Computed values

Task: estimate the HSE06 hybrid DFT result for TaSeCl<sub>3</sub> (Cmce).
Answer: calculated E<sub>g</sub> (direct) 1.20 eV

Task: estimate the HSE06 hybrid DFT result for K4HBr3 (Pm-3m).
Answer: calculated E<sub>g</sub> (direct) 4.78 eV